La2AuZnSi2 (P-6m2) by GGA-PBEsol -> density of states within about 0.4 eV of the Fermi level 0.693 states/eV per atom